DFT results

Within PBE, TaVO5 in Pm is found to have a density of 5.728 g/cm³, a mean distance to the nearest neighbour of 1.830 Å, a lattice constant a of 3.839 Å, a lattice constant b of 3.679 Å, a lattice constant c of 6.519 Å and a β of the conventional cell of 100.9 °.

Ga2In3AlN6 in Amm2 (on the lattice of Sc2In3AlN6) was studied in MS2, where its calculated band gap equals 0.3 eV.

CdFeTe2 in P-4m2 (+1% biaxial strain in the (001) plane) was studied in PBEsol (remark: doubtful), where its density of states within about 0.4 eV of the Fermi level equals 0.725 states/eV per atom.

Rh2O3(II)-type Al2O3 was studied in PBE, where its electron effective mass equals 0.36 m_e.

TlAlAs2 in P4/mmm (at 4.5 GPa) was studied in revPBE, where its mean Fermi velocity equals 8.676 10⁵ m/s.

Within PBEsol, NiAgCuIn in Pmmm (on the lattice of PtAgCuIn) is found to have a density of states within about 0.2 eV of the Fermi level of 0.520 states/eV per atom, a mean Fermi velocity of 5.707 10⁵ m/s and a largest spin moment on one atom of 0.000 μB.

Within r²SCAN, Si7Ge3Sn4 in Imm2 (+1.5% uniaxial strain along [010]) is found to have a calculated band gap of 0.0 eV.

KNaO in F-43m was studied in WC, where its electron effective mass equals 0.36 m_e.